Computed values

DFT (r2SCAN) predicts that C substituting for N (site 2 of 6) in Ga2AlN3 [P3m1] (16.7% C) has a lattice parameter a of 3.156 Å, a cell length c of 15.74 Å, an average nearest-neighbor distance at the 4-coordinate dopant site of 2.014 Å and a relative change in volume per atom of 2.040 %.
DFT (r2SCAN) gives sodium lanthanum titanate (NaLaTi<sub>2</sub>O<sub>6</sub>) [Pmn2<sub>1</sub>, no. 31] a lattice parameter a of 7.715 Å, a unit-cell edge length b of 5.483 Å and a cell length c of 5.454 Å.
DFT (r2SCAN) predicts that Ir<sub>2</sub>Zr<sub>2</sub>La [I4/mmm, no. 139] has a lattice parameter a of 4.565 Å, a cell length c of 10.96 Å, a crystallographic density D<sub>x</sub> of 10.26 g/cm³, an average nearest-neighbor distance of 2.823 Å and a minimum nearest-neighbour distance of 2.622 Å.
DFT (r2SCAN) predicts that Zn<sub>Li</sub> (site 1 of 2) in BeLi<sub>2</sub>SiSe<sub>4</sub> [I-4, no. 82] (dopant: Zn, 25%) has a lattice parameter a of 5.676 Å, a cell length c of 10.54 Å, an average nearest-neighbor distance at the 4-coordinate dopant site of 2.487 Å and a relative change in volume per atom of 0.847 %.
DFT (r2SCAN) predicts that Ag<sub>Fe</sub> (13-fold site) in Al<sub>8</sub>Fe<sub>5</sub> [I-43m, no. 217] (1-in-10 replacement) has a lattice parameter a of 8.858 Å, an average nearest-neighbor distance at the 13-coordinate dopant site of 2.797 Å and a relative change in volume per atom of 3.095 %.
r2SCAN+rVV10 predicts that Sn<sub>4</sub>Ge<sub>4</sub>SSe<sub>7</sub> [Pm, no. 6] has a lattice parameter a of 4.555 Å, a unit-cell edge length b of 7.875 Å and a cell length c of 11.21 Å.
DFT (r2SCAN) gives Au<sub>Cu</sub> in Al<sub>2</sub>CuIr<sub>2</sub>FeTi<sub>2</sub> [P-4m2, no. 115] (1-in-4 replacement) a lattice parameter a of 4.263 Å, a cell length c of 6.095 Å, an average nearest-neighbor distance at the 8-coordinate dopant site of 2.692 Å and a relative change in volume per atom of 2.384 %.
DFT (r2SCAN) gives PdTiZr [P4/mmm, no. 123] a lattice parameter a of 3.189 Å, a cell length c of 10.62 Å, a crystallographic density D<sub>x</sub> of 7.548 g/cm³, an average nearest-neighbor distance of 2.823 Å and a minimum nearest-neighbour distance of 2.744 Å.
DFT (r2SCAN) predicts that ZnCd<sub>5</sub>Te<sub>6</sub> [R3, no. 146] has a lattice parameter a of 7.926 Å and a cell length c of 22.53 Å.
DFT (r2SCAN) predicts that P substituting for O in α-PbO2-type GeO2 [Pbcn] (1 in 16) has a lattice parameter a of 4.443 Å, a unit-cell edge length b of 5.611 Å, a cell length c of 4.896 Å, an average nearest-neighbor distance at the 3-coordinate dopant site of 2.049 Å and a relative change in volume per atom of 11.16 %.
rev-vdW-DF2 gives Zr<sub>Pt</sub> in 1T-platinum disulfide [P-3m1, no. 164] (1-in-9 replacement) a lattice parameter a of 3.546 Å, a cell length c of 5.461 Å, an average nearest-neighbor distance at the 6-coordinate dopant site of 2.569 Å and a relative change in volume per atom of 7.065 %.
DFT (r2SCAN) predicts that Y<sub>2</sub>SiMoO<sub>8</sub> [C2, no. 5] has a lattice parameter a of 7.121 Å, a unit-cell edge length b of 11.00 Å and a cell length c of 5.036 Å.
DFT (r2SCAN) predicts that BiCu<sub>2</sub>La<sub>3</sub>O<sub>8</sub> [P4mm, no. 99] has a lattice parameter a of 3.974 Å and a cell length c of 12.61 Å.
DFT (r2SCAN) predicts that Ir<sub>Os</sub> in OsRb<sub>2</sub>CsO<sub>4</sub> [I-4m2, no. 119] (1-in-4 replacement) has a lattice parameter a of 6.616 Å, a cell length c of 7.721 Å, an average nearest-neighbor distance at the 4-coordinate dopant site of 1.877 Å and a relative change in volume per atom of -0.103 %.
DFT (r2SCAN) predicts that MoTaCN [P3m1, no. 156] has a lattice parameter a of 2.932 Å and a cell length c of 11.50 Å.
r2SCAN+D3(BJ) gives Na<sub>Mg</sub> (site 1 of 2) in SnMgO<sub>2</sub> [Fmm2, no. 42] (dopant: Na, 16.7%) a lattice parameter a of 5.446 Å, a unit-cell edge length b of 16.25 Å, a cell length c of 9.245 Å, an average nearest-neighbor distance at the 4-coordinate dopant site of 2.213 Å and a relative change in volume per atom of 2.327 %.
DFT (r2SCAN) predicts that Sb<sub>Ge</sub> in Ti<sub>5</sub>Ge<sub>3</sub> [P-31m, no. 162] (1-in-18 replacement) has a lattice parameter a of 7.574 Å, a cell length c of 5.207 Å, an average nearest-neighbor distance at the 11-coordinate dopant site of 2.831 Å and a relative change in volume per atom of 0.989 %.
DFT (r2SCAN) predicts that Re<sub>Cu</sub> in chalcopyrite CuBS<sub>2</sub> (1-in-8 replacement) has a lattice parameter a of 5.010 Å, a cell length c of 9.014 Å, an average nearest-neighbor distance at the 4-coordinate dopant site of 2.260 Å and a relative change in volume per atom of 0.589 %.
DFT (r2SCAN) gives Y<sub>8</sub>SiTe<sub>3</sub>Se<sub>3</sub> [R-3m, no. 166] a lattice parameter a of 8.311 Å and a cell length c of 20.98 Å.
DFT (r2SCAN) gives Cu substituting for Ti in karrooite (MgTi2O5) [Cmcm] (12.5% Cu) a lattice parameter a of 3.758 Å, a unit-cell edge length b of 9.698 Å, a cell length c of 9.917 Å, an average nearest-neighbor distance at the 6-coordinate dopant site of 1.945 Å and a relative change in volume per atom of -0.464 %.
DFT (r2SCAN) gives NaC4N3 [P-1] a lattice parameter a of 3.696 Å, a unit-cell edge length b of 7.665 Å and a cell length c of 9.253 Å.
DFT (r2SCAN) gives WCrB2 [I41md] a lattice parameter a of 3.026 Å, a cell length c of 16.32 Å, a crystallographic density D<sub>x</sub> of 11.45 g/cm³, an average nearest-neighbor distance of 2.031 Å and a minimum nearest-neighbour distance of 1.820 Å.
DFT (r2SCAN) gives In<sub>Ga</sub> in GaSc<sub>3</sub>O [P6<sub>3</sub>/mmc, no. 194] (1-in-6 replacement) a lattice parameter a of 6.152 Å, a cell length c of 5.126 Å, an average nearest-neighbor distance at the 12-coordinate dopant site of 3.122 Å and a relative change in volume per atom of 1.356 %.
DFT (r2SCAN) predicts that Si<sub>As</sub> (site 3 of 6) in Al<sub>5</sub>In<sub>2</sub>As<sub>6</sub>Sb [R3m, no. 160] (dopant: Si, 4.17%) has a lattice parameter a of 4.124 Å, a cell length c of 71.75 Å, an average nearest-neighbor distance at the 4-coordinate dopant site of 2.491 Å and a relative change in volume per atom of -0.277 %.
DFT (r2SCAN) predicts that Pt<sub>Ni</sub> in Ni<sub>2</sub>MgP<sub>2</sub> [I4/mmm, no. 139] (1-in-10 replacement) has a lattice parameter a of 3.860 Å, a cell length c of 8.998 Å, an average nearest-neighbor distance at the 4-coordinate dopant site of 2.400 Å and a relative change in volume per atom of 2.316 %.
DFT (r2SCAN) predicts that As<sub>Si</sub> (site 2 of 3) in Ir<sub>3</sub>TiLa<sub>2</sub>Si<sub>4</sub> [C222, no. 21] (1-in-12 replacement) has a lattice parameter a of 5.946 Å, a unit-cell edge length b of 5.959 Å, a cell length c of 10.33 Å, an average nearest-neighbor distance at the 4-coordinate dopant site of 2.487 Å and a relative change in volume per atom of 0.596 %.
DFT (r2SCAN) predicts that N<sub>O</sub> (next to 2 W) in WIrO<sub>5</sub> [Amm2, no. 38] (dopant: N, 5%) has a lattice parameter a of 3.761 Å, a unit-cell edge length b of 3.911 Å, a cell length c of 12.39 Å, an average nearest-neighbor distance at the 2-coordinate dopant site of 1.827 Å and a relative change in volume per atom of 0.159 %.
DFT (r2SCAN) gives Al<sub>Ga</sub> (site 2 of 3) in Ga<sub>5</sub>In<sub>2</sub>Sb<sub>7</sub> [I-4m2, no. 119] (1-in-10 replacement) a lattice parameter a of 4.424 Å, a cell length c of 43.84 Å, an average nearest-neighbor distance at the 4-coordinate dopant site of 2.686 Å and a relative change in volume per atom of 0.153 %.
DFT (r2SCAN) predicts that Te<sub>Cu</sub> in tetragonal CuSrO<sub>2</sub> (1-in-8 replacement) has a lattice parameter a of 3.964 Å, a cell length c of 3.453 Å, an average nearest-neighbor distance at the 4-coordinate dopant site of 2.029 Å and a relative change in volume per atom of 3.132 %.
DFT (r2SCAN) gives Al<sub>Si</sub> (next to 1 C) in Ge<sub>3</sub>SiC [Cm, no. 8] (dopant: Al, 7.14%) a lattice parameter a of 12.05 Å, a unit-cell edge length b of 3.648 Å, a cell length c of 9.042 Å, a ⟨d<sub>NN</sub>⟩ at the dopant site of 1.976 Å and a relative change in volume per atom of 0.129 %.
DFT (r2SCAN) predicts that Nb3V [Fm-3m] has a lattice parameter a of 6.463 Å.
DFT (PBEsol) predicts that YK<sub>3</sub>Cl<sub>6</sub> [R-3, no. 148] has a lattice parameter a of 7.758 Å, a cell length c of 18.41 Å, a crystallographic density D<sub>x</sub> of 2.175 g/cm³, an average nearest-neighbor distance of 2.763 Å and an average distance from K to its 6 nearest neighbors of 3.146 Å.